Computed values

At the PBEsol ΔSCF on r²SCAN+rVV10 geometries level, a Cl atom (bonded to W) of intact adsorbed WOCl4 on adsorbate-free Mo(110) (coverage 0.89 per nm²) (remark: not checked against measurements; partly dissociated, with a bond stretched by over 18%; at best metastable, as a reacted form is lower; a charge-transfer final state, so the main line may lie higher) shows a Cl 2p3/2 binding energy shift relative to Cl bonded to W in gas-phase WOCl₄ (work function of the adsorbate-free surface added) of -3.44 eV.

According to r²SCAN ΔSCF on r²SCAN+rVV10 geometries, a Cl atom (in Cl2MoO; bonded to Mo) of reacted MoOCl4 (split into Cl2MoO (on Rh) and 2 × Cl (on Rh)) on adsorbate-free Rh(111) (coverage 1.01 per nm²) (remark: not checked against measurements; other products may be lower) has a Cl 2p3/2 binding energy shift relative to Cl bonded to Mo in gas-phase MoOCl₄ (work function of the adsorbate-free surface added) of -2.46 eV, a Cl 2p3/2 BE shift, initial-state part (adsorbate-free surface WF added, reference: Cl bonded to Mo in gas-phase MoOCl₄) of -0.42 eV and a Cl 2p3/2 BE shift due to final-state effects, referenced to Cl bound to Mo in MoOCl₄ vapor (WF of the adsorbate-free surface added to the BE) of -2.04 eV.

According to r²SCAN ΔSCF on r²SCAN+rVV10 geometries, a Cl atom (bonded to Zn of the surface; accepting an H bond from O) of reacted SiHCl3 (split into Cl2HSi (on O) and Cl (on Zn)) on hydroxylated wurtzite ZnO(0001), with 5.6 bridging OH per nm² (coverage 0.92 per nm²) (remark: not checked against measurements; the slab has an unscreened polarization field; other products may be lower) has a Cl 2p3/2 XPS chemical shift referenced to the Cl atom bonded to Si in the free SiHCl₃ molecule of -5.32 eV, a Cl 2p3/2 BE shift, initial-state part (reference: Cl bonded to Si in gas-phase SiHCl₃) of -3.59 eV and a Cl 2p3/2 BE shift due to final-state effects, referenced to Cl bound to Si in SiHCl₃ vapor of -1.73 eV.

At the r²SCAN ΔSCF on r²SCAN+rVV10 geometries level, a Cl atom (in Cl3Si; bonded to Si, and to Zr of the surface; Cl-Si 2.13 Å, Cl-surface Zr 3.11 Å) of the adsorbed product of the step SiCl3* → SiCl2* + Cl* (earlier: Si2Cl6 dissociates at its bond to SiCl3; SiCl3 = trichlorosilyl) on bare (1̄11) surface of monoclinic ZrO₂ (coverage 0.75 per nm²) (remark: not checked against measurements; the product may have lower forms) shows a Cl 2p3/2 XPS chemical shift referenced to the Cl atom bonded to Si in the free Si₂Cl₆ molecule of -2.69 eV, a Cl 2p3/2 BE shift, initial-state part (reference: Cl bonded to Si in gas-phase Si₂Cl₆) of -1.30 eV and a Cl 2p3/2 BE shift due to final-state effects, referenced to Cl bound to Si in Si₂Cl₆ vapor of -1.39 eV.

According to PBEsol ΔSCF on r²SCAN+rVV10 geometries, a Cl atom (bonded to Si, and to Hf of the surface; Cl-Si 2.15 Å, Cl-surface Hf 2.83 Å) of intact adsorbed Si2Cl6 on bare (1̄11) surface of monoclinic HfO₂ (coverage 0.76 per nm²) (remark: not checked against measurements; at best metastable, as a reacted form is lower) has a Cl 2p3/2 XPS chemical shift referenced to the Cl atom bonded to Si in the free Si₂Cl₆ molecule of -1.38 eV.

At the RPBE ΔSCF on r²SCAN+rVV10 geometries level, a Cl atom (in Cl4W; bonded to W) of reacted WCl6 (split into Cl4W (on O and Ru) and 2 × Cl (on Ru)) on Ru(0001), with a quarter layer of O in hcp hollows (2×2) (coverage 0.99 per nm²) (remark: not checked against measurements; other products may be lower) shows a Cl 2p3/2 binding energy shift relative to Cl bonded to W in gas-phase WCl₆ (work function of the adsorbate-free surface added) of -2.64 eV.

At the PBEsol ΔSCF on r²SCAN+rVV10 geometries level, a Cl atom (in Cl4Mo; bonded to Mo, and to Ir of the surface; Cl-Mo 2.81 Å, Cl-surface Ir 2.40 Å) of reacted MoCl5 (split into Cl4Mo (on Ir and O) and Cl (on Ir)) on Ir(111)-(2×2)-O (θ = 1/4, fcc sites) (coverage 0.98 per nm²) (remark: not checked against measurements; other products may be lower) shows a Cl 2p3/2 binding energy shift relative to Cl bonded to H in gas-phase HCl (work function of the adsorbate-free surface added) of -3.99 eV.

According to HSE06 ΔSCF on r²SCAN+rVV10 geometries, a Cl atom (bonded to Si, and to Ga of the surface) of intact adsorbed SiMe3Cl on bare GaN(10-10) (coverage 1.01 per nm²) (remark: not checked against measurements; at best metastable, as a reacted form is lower) has a Cl 2p3/2 XPS chemical shift from Cl bound to Si in gas-phase chlorotrimethylsilane (TMSCl) of 0.09 eV.

At the r²SCAN ΔSCF on r²SCAN+rVV10 geometries level, a Cl atom (bonded to Mo, and to Si of the surface; one of 4 alike) of intact adsorbed MoCl5 on clean (100) surface of silicon with p(2×2) ordering of buckled dimers (coverage 0.85 per nm²) (remark: not checked against measurements; may be in another magnetic state; at best metastable, as a reacted form is lower; less sure, as electrons probably drifted into a level that the hole pulls down) shows a Cl 2p3/2 XPS chemical shift referenced to the Cl atom bonded to H in the free HCl molecule of -2.32 eV and a Cl 2p3/2 BE shift due to final-state effects, referenced to Cl bound to H in HCl vapor of -3.42 eV.

According to RPBE ΔSCF on r²SCAN+rVV10 geometries, a Cl atom (bonded to Ti of the surface) of the adsorbed product of the step WCl5 → WCl4* + Cl* on bare TiN(100) (coverage 0.86 per nm²) (remark: not checked against measurements; may be in another magnetic state; the product may have lower forms) has a Cl 2p3/2 binding energy shift relative to Cl bonded to H in gas-phase HCl (work function of the adsorbate-free surface added) of -6.90 eV.

At the PBEsol ΔSCF on r²SCAN+rVV10 geometries level, a Cl atom (in AlCl2; bonded to Al) of reacted AlCl3 (split into AlCl2 (on Ga and O) and Cl (on Ga)) on adsorbate-free β-Ga₂O₃(010) (coverage 0.73 per nm²) (remark: not checked against measurements; the surface is metastable, as it has a lower form; other products may be lower) shows a Cl 2p3/2 XPS chemical shift referenced to the Cl atom bonded to Al in the free AlCl₃ molecule of -1.46 eV.

According to PBEsol ΔSCF on r²SCAN+rVV10 geometries, a Cl atom (bonded to Al; one of 3 alike) of intact adsorbed AlCl3 on amorphous Si₃N₄ with surface densities of 4.3 F per nm² and 4.3 NH per nm² (coverage 0.86 per nm²) (remark: not checked against measurements; one small patch, and a learned potential made the glass; the surface is metastable, as it has a lower form) has a Cl 2p3/2 XPS chemical shift referenced to the Cl atom bonded to Al in the free AlCl₃ molecule of -2.73 eV.

According to PBEsol ΔSCF on r²SCAN+rVV10 geometries, a Cl atom (bonded to B; one of 2 alike) of intact adsorbed BCl3 on clean (100) surface of germanium with p(2×2) ordering of buckled dimers (coverage 0.78 per nm²) (remark: not checked against measurements; partly dissociated, with a bond stretched by over 18%; at best metastable, as a reacted form is lower) has a Cl 2p3/2 XPS chemical shift referenced to the Cl atom bonded to B in the free BCl₃ molecule of -2.99 eV.

At the PBEsol ΔSCF on r²SCAN+rVV10 geometries level, a Cl atom (bonded to Hf) of intact adsorbed HfCl4 on bare, unpassivated (101) surface of the anatase polymorph of TiO₂ (coverage 0.86 per nm²) (remark: not checked against measurements) shows a Cl 2p3/2 XPS chemical shift referenced to the Cl atom bonded to Hf in the free HfCl₄ molecule of -2.63 eV.

According to r²SCAN ΔSCF on r²SCAN+rVV10 geometries, a Cl atom (bonded to 2 Al of the surface; one of 2 alike) of the adsorbed product of the step WCl4* → WCl3* + Cl* (earlier: WCl5 dissociates at its bond to Cl) on adsorbate-free Al(111) (coverage 0.91 per nm²) (remark: not checked against measurements; the product may have lower forms) has a Cl 2p3/2 binding energy shift relative to Cl bonded to H in gas-phase HCl (work function of the adsorbate-free surface added) of -4.22 eV, a Cl 2p3/2 BE shift, initial-state part (adsorbate-free surface WF added, reference: Cl bonded to H in gas-phase HCl) of -0.31 eV and a Cl 2p3/2 BE shift due to final-state effects, referenced to Cl bound to H in HCl vapor (WF of the adsorbate-free surface added to the BE) of -3.91 eV.

According to r²SCAN ΔSCF on r²SCAN+rVV10 geometries, a Cl atom (in ClSi; bonded to Si) of reacted SiHCl3 (split into ClSi (on Ta), H (on Ta) and 2 × Cl (on Ta)) on bare Ta(110) (coverage 0.81 per nm²) (remark: not checked against measurements; other products may be lower) has a Cl 2p3/2 binding energy shift relative to Cl bonded to Si in gas-phase SiHCl₃ (work function of the adsorbate-free surface added) of -2.94 eV, a Cl 2p3/2 BE shift, initial-state part (adsorbate-free surface WF added, reference: Cl bonded to Si in gas-phase SiHCl₃) of -0.38 eV and a Cl 2p3/2 BE shift due to final-state effects, referenced to Cl bound to Si in SiHCl₃ vapor (WF of the adsorbate-free surface added to the BE) of -2.56 eV.